Calculated properties

When an N atom (in C9H17HfN2; bonded to 2 C and Hf, and to Hf of the surface; one of 2 alike) of the adsorbed product of the step O-H* + HfCp(NMe2)3 → O-Hf(C5H5)(NMe2)2* + HNMe2 on hydroxylated ($\bar{1}$11) surface of monoclinic HfO$_2$ with 2.3 terminal and 2.3 bridging OH groups per nm² (adsorbed at an areal density of 0.76/nm²) is calculated with r2SCAN ΔSCF on r2SCAN+rVV10 geometries (remark: not checked against measurements; the product may have lower forms), the N 1s binding energy shift vs. N bound to 2 C and Hf in HfCp(NMe2)3 vapor is 0.08 eV, the N 1s core-electron binding-energy shift excluding final-state screening, relative to N coordinated by 2 C and Hf in gas-phase HfCp(NMe₂)₃ is 1.15 eV and the relaxation contribution to the N 1s XPS chemical shift relative to nitrogen bonded to 2 C and one Hf in gas-phase tris(dimethylamido)cyclopentadienylhafnium is -1.07 eV.
When an N atom (in C6H19AlN3; bonded to H, 2 C and Al; donating an H bond to O) of reacted Al(NMe2)3 (turned into C6H19AlN3 (with H from the slab, on O)) on silanol-terminated SiO$_2$ (α-cristobalite, (101) face) with 4.9 single ≡Si–OH sites per nm² (adsorbed at an areal density of 0.61/nm²) is calculated with HSE06 ΔSCF on r2SCAN+rVV10 geometries (remark: not checked against measurements; other products may be lower), the N 1s ΔBE vs. N bonded to 2 C and Al in the gas-phase TDMAA monomer is 3.00 eV.
We ran HSE06 ΔSCF on r2SCAN geometries on $\mathrm{C_{S}}$-$\mathrm{N_{S}}$ in 2H-S$_2$W (2H polytype, at the measured lattice, charge -1, atom: N with 1 C at 1.68 Å and 3 W at 2.04 Å, part of the defect) (remark: such values missed their lab check) and found that its ΔE$_B$(N 1s) relative to N_S (q = -1) is 1.30 eV.
When an N atom (bonded to 2 Si and 2 Ti of the surface) of reacted NO (split into N (on Si and Ti) and O (on Si and Ti)) on bare C54-TiSi2(001) (coverage 0.64 per nm²) is calculated with RPBE ΔSCF on r2SCAN+rVV10 geometries (remark: not checked against measurements; the thin slab distorts; the surface is metastable, as it has a lower form; other products may be lower), the E$_B$(N 1s) + Φ(adsorbate-free surface) − E$_B$(N 1s of N bonded to 3 H in gas-phase NH$_3$) is -5.05 eV.
When a $\mathrm{P_{N}}$ center in GaN (charge 0, atom: N with 4 Ga at 1.93 to 1.95 Å, 3.3 Å from the defect) is calculated with r2SCAN ΔSCF (remark: such values missed their lab check), the N 1s core-level shift relative to the perfect crystal is -0.06 eV, the N 1s initial-state CLS vs. defect-free bulk is -0.05 eV and the final-state contribution to the N 1s core-level shift relative to the perfect crystal is -0.01 eV.
We ran PBEsol ΔSCF on r2SCAN geometries on a $\mathrm{Si_{i}}$ center in beta-N$_4$Si$_3$ (P6$_3$/m, #176) (charge -2, atom: N with 3 Si at 1.67 to 1.79 Å, 2.9 Å from the defect) (remark: such values missed their lab check) and found that its N 1s core-level shift relative to the same site in the perfect crystal is -2.14 eV and its ΔE$_B$(N 1s) relative to the perfect-crystal N site average is -2.04 eV.
We ran r2SCAN ΔSCF on r2SCAN+rVV10 geometries on an N atom (in C4H12N2Sn; bonded to 2 C and Sn, and to W of the surface) of reacted Sn(NMe2)4 (split into C4H12N2Sn (on W) and 2 × C2H6N (on W)) on bare W(110) (coverage 0.88 per nm²) (remark: not checked against measurements; other products may be lower) and found that its N 1s core-level shift (CLS) from N bonded to 2 C and one Sn in the isolated Sn(NMe2)4 molecule, aligned to the vacuum level by adding the adsorbate-free slab's work function is 0.02 eV, its initial-state contribution to the N 1s core-level shift relative to N bonded to 2 C and Sn in gas-phase Sn(NMe2)4, after adding the work function of the adsorbate-free surface is 2.36 eV and its final-state (screening) part of the N 1s shift (relative to N bonded to 2 C and Sn in gaseous Sn(NMe2)4, after adding the adsorbate-free surface's work function) is -2.34 eV.
We ran PBEsol ΔSCF on r2SCAN geometries on $\mathrm{Ge_{C}}$-$\mathrm{N_{C}}$ in diamond (C) (charge -1, atom: N with 2 C at 1.38 Å and 1 Ge at 1.71 Å, part of the defect) (remark: such values missed their lab check) and found that its ΔE$_B$(N 1s) relative to N_C (q = +1) is -6.43 eV.
We ran HSE06 ΔSCF on r2SCAN geometries on Ti on B's site in BN (F-43m) (charge +1, atom: N with 4 B at 1.57 Å, 3.0 Å from the defect) (remark: such values missed their lab check) and found that its N 1s core-level shift relative to the perfect crystal is 0.71 eV.
We ran HSE06 ΔSCF on r2SCAN+rVV10 geometries on an N atom (bonded to 2 H and C, and to Al of the surface) of intact adsorbed BuNH2 on amorphous Al2O3 with 7.2 OH per nm² (coverage 0.90 per nm²) (remark: not checked against measurements; one small patch, and a learned potential made the glass; the surface is metastable, as it has a lower form) and found that its core-level N 1s binding-energy shift (relative to N bonded to 2 H and C in gaseous BuNH2) is 1.30 eV.
We ran PBEsol ΔSCF on r2SCAN+rVV10 geometries on an N atom (bonded to 2 C and Sn; one of 2 alike) of intact adsorbed Sn(NMe2)4 on bare Ru(0001) surface (adsorbed at an areal density of 0.99/nm²) (remark: not checked against measurements; partly dissociated, with a bond stretched by over 18%; at best metastable, as a reacted form is lower) and found that its N 1s core-level shift (CLS) from N bonded to 2 C and one Sn in the isolated Sn(NMe2)4 molecule, aligned to the vacuum level by adding the adsorbate-free slab's work function is -0.93 eV.
When an N atom (bonded to 3 Si at 1.71 to 1.76 Å; 1.8 Å from the defect's centre; 2.2 Å into the amorphous Si3N4 from the interface) at a Si dangling bond (backed by two N and one O) (charge +1; 1.9 Å into the amorphous Si3N4 from the interface) in a stack of SiO$_2$ film on Si$_3$N$_4$ is calculated with PBEsol ΔSCF on HSE06 geometries (remark: atoms' shifts narrowly missed their lab check; one small model of the interface), the N 1s BE shift (reference: mean peak position inside the amorphous Si$_3$N$_4$, defect absent) is 1.31 eV, the initial-state term of the N 1s XPS chemical shift, measured from the mean peak position within the amorphous Si$_3$N$_4$ layer of the model without the defect is 1.19 eV and the N 1s binding energy shift arising from final-state effects, relative to the average line inside the amorphous Si$_3$N$_4$ in the absence of the defect is 0.12 eV.
We ran r2SCAN ΔSCF on r2SCAN+rVV10 geometries on an N atom (bonded to N and O, and to Ti of the surface) of intact adsorbed N2O on bare TiN(100) (coverage 0.86 per nm²) (remark: not checked against measurements; at best metastable, as a reacted form is lower) and found that its core-level N 1s binding-energy shift (relative to N bonded to N and O in gaseous N2O, after adding the adsorbate-free surface's work function) is -8.68 eV, its initial-state part of the N 1s shift (relative to N bonded to N and O in gaseous N2O, after adding the adsorbate-free surface's work function) is -3.75 eV and its final-state (screening) part of the N 1s shift (relative to N bonded to N and O in gaseous N2O, after adding the adsorbate-free surface's work function) is -4.93 eV.
When an N atom (bonded to 2 C and Si; accepting an H bond from O) of intact adsorbed SiMe2(NMe2)2 on amorphous InGaZnO$_4$ surface at a coverage of 6.9 OH per nm² (adsorbed at an areal density of 0.86/nm²) is calculated with PBEsol ΔSCF on r2SCAN+rVV10 geometries (remark: not checked against measurements; one small patch, and a learned potential made the glass; the surface is metastable, as it has a lower form; a bond of the surface opens), the N 1s binding energy shift relative to N bonded to 2 C and one Si in gas-phase SiMe2(NMe2)2 is 0.06 eV.
We ran HSE06 ΔSCF on an N atom (bonded to 3 Si at 1.70 to 1.72 Å; 4.7 Å from the defect's centre; 3.7 Å into the amorphous Si4O5N2 from the interface) at interstitial H (charge -1; 4.2 Å into the amorphous Si4O5N2 from the interface) in a stack of Si$_4$O$_5$N$_2$/Si(001) stack (remark: atoms' shifts narrowly missed their lab check; one small model of the interface) and found that its N 1s BE shift (reference: mean peak position inside the amorphous Si$_4$O$_5$N$_2$, defect absent) is -0.32 eV.
We ran PBEsol ΔSCF on r2SCAN+rVV10 geometries on an N atom (bonded to O, and to 3 Mo of the surface) of intact adsorbed NO on Mo(110)-(2×1) with 0.5 ML of O in threefold hollow sites (adsorbed at an areal density of 0.89/nm²) (remark: not checked against measurements; a bond of the surface opens) and found that its E$_B$(N 1s) + Φ(adsorbate-free surface) − E$_B$(N 1s of N bonded to 3 H in gas-phase NH$_3$) is -1.84 eV.